scalar-relativistic r²SCAN gives the Sb + Bi system (two neutral atoms in free space) (lowest electronic state found, the interaction energy over the bare nuclei's repulsion) (remark: not checked against measurements) a screening function φ(0.4 Å) of 0.0597, a screening function φ(0.45 Å) of 0.0472, a screening function φ(0.5 Å) of 0.0383, a screening function φ(0.6 Å) of 0.0259, a screening function φ(0.7 Å) of 0.0177 and a screening function φ(0.8 Å) of 0.0123.
scalar-relativistic r²SCAN gives the B + Na system (two neutral atoms in free space) (lowest electronic state found, the interaction energy over the bare nuclei's repulsion) (remark: not checked against measurements) a screening function φ(0.6 Å) of 0.0768, a screening function φ(0.7 Å) of 0.0529, a screening function φ(0.8 Å) of 0.0375, a screening function φ(0.9 Å) of 0.0276, a screening function φ(1 Å) of 0.0210 and a screening function φ(1.1 Å) of 0.0164.